Simulation summary

At the optB86b-vdW level, a bilayer of WSSe (Se-W-S from the bottom) on MoSSe (S-Mo-Se from the bottom) in AbA BcB stacking (sites lettered from the bottom, anions in capitals, strained to a common lattice) (remark: not checked against measurements; sensitive to the choice of valence shells) shows an interlayer gap Δz between the interfacial atomic planes of 3.241 angstrom.
At the optB86b-vdW level, bilayer 3R-WSe$_{2}$ with stacking sequence AbA-BcB from bottom to top (in-plane lattice strained -4% along both axes, site letters run upward, cations lowercase and anions uppercase) (remark: not checked against measurements; sensitive to the choice of valence shells) shows an interlayer gap Δz between the interfacial atomic planes of 3.262 angstrom.
At the r²SCAN+rVV10 level, a bilayer of H-WSTe (Te-W-S from the bottom) on MoSe2 in AbA BcB stacking (sites lettered from the bottom, anions in capitals, strained to a common lattice) (remark: not checked against measurements) shows an interlayer gap Δz between the interfacial atomic planes of 3.508 angstrom, a ΔV (top vacuum − bottom vacuum) of -1356.6 mV, a rigid-layer shear mode frequency of 13.2 1/cm, an interlayer breathing mode of rigid layers of 25.9 1/cm and an areal density of electrons transferred from the bottom to the top layer of -3.94 ×10¹² cm⁻².
At the LDA level, an antiparallel bilayer of HfS2 on ZrS2 in AbC AcB stacking (sites lettered from the bottom, anions in capitals, strained to a common lattice) (remark: not checked against measurements) shows an interlayer gap Δz between the interfacial atomic planes of 2.861 angstrom, a ΔV (top vacuum − bottom vacuum) of 96.1 mV, a rigid-layer shear mode frequency of 15.3 1/cm and an interlayer breathing mode of rigid layers of 37.9 1/cm.
According to r²SCAN+rVV10, a parallel bilayer of SnS2 on GaSe in AbbA BcA stacking (sites lettered from the bottom, anions in capitals, strained to a common lattice) (remark: not checked against measurements) has an interlayer gap Δz between the interfacial atomic planes of 3.174 angstrom, a ΔV (top vacuum − bottom vacuum) of -87.4 mV, a rigid-layer shear mode frequency of 16.1 1/cm, an interlayer breathing mode of rigid layers of 28.6 1/cm and an areal density of electrons transferred from the bottom to the top layer of 2.96 ×10¹² cm⁻².
According to LDA, a bilayer of MoSSe (Se-Mo-S from the bottom) on MoSSe (S-Mo-Se from the bottom) in AbA BaB stacking (stacking notation starts at the bottom, capitals mark anions) (remark: not checked against measurements) has an interlayer gap Δz between the interfacial atomic planes of 3.072 angstrom, a rigid-layer shear mode frequency of 23.5 1/cm and an interlayer breathing mode of rigid layers of 34.9 1/cm.
At the LDA level, a stack of two α-In$_{2}$Se$_{3}$-type Ga$_{2}$Se$_{3}$ quintuple layers in the AcBbA BcCaB configuration with their tetrahedrally coordinated sides toward the van der Waals gap (stacking notation starts at the bottom, capitals mark anions) (remark: not checked against measurements) shows an interlayer gap Δz between the interfacial atomic planes of 3.097 angstrom, a ΔV (top vacuum − bottom vacuum) of -28.7 mV, a rigid-layer shear mode frequency of 12.9 1/cm, an interlayer breathing mode of rigid layers of 22.8 1/cm and an average electrostatic potential at the top-layer atoms relative to the bottom-layer atoms of -31.2 mV.
According to rev-vdW-DF2, a parallel bilayer of WS2 in AbA BcB stacking (at -2% biaxial strain, sites lettered from the bottom, anions in capitals) (remark: not checked against measurements; sensitive to the choice of valence shells) has an interlayer gap Δz between the interfacial atomic planes of 3.077 angstrom.
According to optB86b-vdW, monolayer SnS$_{2}$ on monolayer GaS (parallel, AbbA BcA stacking) (site order bottom to top, uppercase = anion, coherently strained layers) (remark: not checked against measurements; sensitive to the choice of valence shells) has an interlayer gap Δz between the interfacial atomic planes of 3.071 angstrom.
At the LDA level, the AbC AbC stacking configuration of the parallel PtSe$_{2}$-on-ZrS$_{2}$ bilayer (site order bottom to top, uppercase = anion, coherently strained layers) (remark: not checked against measurements) shows an interlayer gap Δz between the interfacial atomic planes of 2.704 angstrom, a ΔV (top vacuum − bottom vacuum) of 29.2 mV, a rigid-layer shear mode frequency of 23.6 1/cm and an interlayer breathing mode of rigid layers of 38.2 1/cm.
According to LDA, AbC AcB-stacked antiparallel bilayer SnSe$_{2}$ (in-plane lattice strained +4% along both axes, site letters run upward, cations lowercase and anions uppercase) (remark: not checked against measurements) has an interlayer gap Δz between the interfacial atomic planes of 2.511 angstrom, a ΔV (top vacuum − bottom vacuum) of 57.9 mV, a rigid-layer shear mode frequency of 24.3 1/cm, an interlayer breathing mode of rigid layers of 36.2 1/cm and an average electrostatic potential at the top-layer atoms relative to the bottom-layer atoms of 64.1 mV.
According to rev-vdW-DF2, AbC AcB-stacked antiparallel bilayer PtSe$_{2}$ (stacking notation starts at the bottom, capitals mark anions) (remark: not checked against measurements; sensitive to the choice of valence shells) has an interlayer gap Δz between the interfacial atomic planes of 2.807 angstrom.
At the r²SCAN+rVV10 level, Janus MoSSe (Se-Mo-S from bottom to top) on monolayer MoSe$_{2}$ with AbA BaB stacking (site order bottom to top, uppercase = anion, coherently strained layers) (remark: not checked against measurements) shows an interlayer gap Δz between the interfacial atomic planes of 3.271 angstrom, a ΔV (top vacuum − bottom vacuum) of -731.3 mV, a rigid-layer shear mode frequency of 18.1 1/cm, an interlayer breathing mode of rigid layers of 31.2 1/cm and an areal density of electrons transferred from the bottom to the top layer of -0.01 ×10¹² cm⁻².
According to optB86b-vdW, the HfSe$_{2}$ (top)/GaSe (bottom) bilayer with antiparallel orientation and AbbA BaC stacking (site order bottom to top, uppercase = anion, coherently strained layers) (remark: not checked against measurements; sensitive to the choice of valence shells) has an interlayer gap Δz between the interfacial atomic planes of 3.219 angstrom.
At the r²SCAN+rVV10 level, an α-In$_{2}$Se$_{3}$ homobilayer in the AcBbA BcCaB configuration with both tetrahedrally coordinated sides at the interface (compressed along the stacking direction at 1 GPa, stacking written bottom first, anions in caps) (remark: not checked against measurements; a layer's own planes slip at some shifts, so it may keep its form only by symmetry) shows an interlayer gap Δz between the interfacial atomic planes of 2.953 angstrom, a ΔV (top vacuum − bottom vacuum) of -2.7 mV, a rigid-layer shear mode frequency of 14.9 1/cm, an interlayer breathing mode of rigid layers of 26.7 1/cm, an average electrostatic potential at the top-layer atoms relative to the bottom-layer atoms of -3.6 mV and an areal density of electrons transferred from the bottom to the top layer of 0.53 ×10¹² cm⁻².
According to rev-vdW-DF2, bilayer 3R-MoSe$_{2}$ with stacking sequence AbA-BcB from bottom to top (compressed along the stacking direction at 8 GPa, stacking written bottom first, anions in caps) (remark: not checked against measurements; sensitive to the choice of valence shells) has an interlayer gap Δz between the interfacial atomic planes of 2.645 angstrom.
At the LDA level, a parallel bilayer of HfS2 on H-MoTe2 in AbA BcA stacking (sites lettered from the bottom, anions in capitals, strained to a common lattice) (remark: not checked against measurements; rough, as the gap is nearly or fully closed) shows an interlayer gap Δz between the interfacial atomic planes of 3.006 angstrom, a ΔV (top vacuum − bottom vacuum) of -351.2 mV, a rigid-layer shear mode frequency of 18.5 1/cm and an interlayer breathing mode of rigid layers of 33.3 1/cm.
According to rev-vdW-DF2, an antiparallel bilayer of HfS2 on GaS in AbbA BaC stacking (sites lettered from the bottom, anions in capitals, strained to a common lattice) (remark: not checked against measurements; sensitive to the choice of valence shells) has an interlayer gap Δz between the interfacial atomic planes of 3.114 angstrom.
According to r²SCAN+rVV10, PtSe$_{2}$ on HfS$_{2}$ (antiparallel heterobilayer, AbC AcB stacking) (site order bottom to top, uppercase = anion, coherently strained layers) (remark: not checked against measurements) has an interlayer gap Δz between the interfacial atomic planes of 3.101 angstrom, a ΔV (top vacuum − bottom vacuum) of -25.1 mV, a rigid-layer shear mode frequency of 14.5 1/cm, an interlayer breathing mode of rigid layers of 28.5 1/cm and an areal density of electrons transferred from the bottom to the top layer of 0.39 ×10¹² cm⁻².
At the rev-vdW-DF2 level, 2L BN (parallel, Ab/Bc) (in-plane lattice strained -2% along both axes, site letters run upward, cations lowercase and anions uppercase) (remark: not checked against measurements; sensitive to the choice of valence shells) shows an interlayer gap Δz between the interfacial atomic planes of 3.280 angstrom.
At the optB86b-vdW level, MoSSe on WSe$_{2}$ (bilayer, AbA BcB, S-Mo-Se bottom to top) (site order bottom to top, uppercase = anion, coherently strained layers) (remark: not checked against measurements; sensitive to the choice of valence shells) shows an interlayer gap Δz between the interfacial atomic planes of 3.059 angstrom.
According to r²SCAN+rVV10, a bilayer of PtSSe (S-Pt-Se from the bottom) on H-MoTe2 in AbA BcA stacking (site order bottom to top, uppercase = anion, coherently strained layers) (remark: not checked against measurements) has an interlayer gap Δz between the interfacial atomic planes of 3.096 angstrom, a ΔV (top vacuum − bottom vacuum) of 276.2 mV, a rigid-layer shear mode frequency of 18.9 1/cm, an interlayer breathing mode of rigid layers of 26.0 1/cm and an areal density of electrons transferred from the bottom to the top layer of 14.66 ×10¹² cm⁻².
According to optB86b-vdW, a parallel bilayer of SnSe2 on GaSe in AbbA BcA stacking (sites lettered from the bottom, anions in capitals, strained to a common lattice) (remark: not checked against measurements; sensitive to the choice of valence shells) has an interlayer gap Δz between the interfacial atomic planes of 3.139 angstrom.
According to LDA, HfSe$_{2}$ on ZrSe$_{2}$ (antiparallel heterobilayer, AbC AcB stacking) (site order bottom to top, uppercase = anion, coherently strained layers) (remark: not checked against measurements) has an interlayer gap Δz between the interfacial atomic planes of 2.942 angstrom, a ΔV (top vacuum − bottom vacuum) of 158.7 mV, a rigid-layer shear mode frequency of 13.1 1/cm and an interlayer breathing mode of rigid layers of 32.1 1/cm.
At the r²SCAN+rVV10 level, an antiparallel bilayer of GaSe-type AlS on H-MoTe2 in AbA BaaB stacking (site order bottom to top, uppercase = anion, coherently strained layers) (remark: not checked against measurements) shows an interlayer gap Δz between the interfacial atomic planes of 3.455 angstrom, a ΔV (top vacuum − bottom vacuum) of 60.0 mV, a rigid-layer shear mode frequency of 17.5 1/cm, an interlayer breathing mode of rigid layers of 32.8 1/cm and an areal density of electrons transferred from the bottom to the top layer of -1.09 ×10¹² cm⁻².
At the rev-vdW-DF2 level, an antiparallel bilayer of InSe in AbbA BaaB stacking (stacking notation starts at the bottom, capitals mark anions) (remark: not checked against measurements; sensitive to the choice of valence shells) shows an interlayer gap Δz between the interfacial atomic planes of 3.075 angstrom.
According to optB86b-vdW, AbC AcB-stacked antiparallel bilayer HfSe$_{2}$ (stacking notation starts at the bottom, capitals mark anions) (remark: not checked against measurements; sensitive to the choice of valence shells) has an interlayer gap Δz between the interfacial atomic planes of 3.114 angstrom.
At the optB86b-vdW level, an antiparallel bilayer of SnSe2 on HfSe2 in AbC AcB stacking (sites lettered from the bottom, anions in capitals, strained to a common lattice) (remark: not checked against measurements; sensitive to the choice of valence shells) shows an interlayer gap Δz between the interfacial atomic planes of 3.040 angstrom.
According to r²SCAN+rVV10, a bilayer of α-In2Se3-type Ga2S3 (fourfold side up) on α-In2Se3-type Ga2S3 (fourfold side down) in AbBcA BcAaB stacking (sites lettered from the bottom, anions in capitals) (remark: not checked against measurements) has an interlayer gap Δz between the interfacial atomic planes of 3.119 angstrom, a rigid-layer shear mode frequency of 16.6 1/cm and an interlayer breathing mode of rigid layers of 28.2 1/cm.
At the LDA level, the AbC AbC stacking configuration of the parallel PtSe$_{2}$-on-SnS$_{2}$ bilayer (site order bottom to top, uppercase = anion, coherently strained layers) (remark: not checked against measurements) shows an interlayer gap Δz between the interfacial atomic planes of 2.553 angstrom, a ΔV (top vacuum − bottom vacuum) of -16.5 mV, a rigid-layer shear mode frequency of 27.3 1/cm and an interlayer breathing mode of rigid layers of 29.3 1/cm.
At the LDA level, AbC AcB-stacked antiparallel bilayer SnS$_{2}$ (compressed along the stacking direction at 4 GPa, stacking written bottom first, anions in caps) (remark: not checked against measurements) shows an interlayer gap Δz between the interfacial atomic planes of 2.400 angstrom, a ΔV (top vacuum − bottom vacuum) of 74.4 mV, a rigid-layer shear mode frequency of 37.2 1/cm, an interlayer breathing mode of rigid layers of 59.2 1/cm and an average electrostatic potential at the top-layer atoms relative to the bottom-layer atoms of 74.8 mV.
According to rev-vdW-DF2, a bilayer of WSSe (Se-W-S from the bottom) on WSSe (S-W-Se from the bottom) in AbA BaB stacking (sites lettered from the bottom, anions in capitals) (remark: not checked against measurements; sensitive to the choice of valence shells) has an interlayer gap Δz between the interfacial atomic planes of 3.200 angstrom.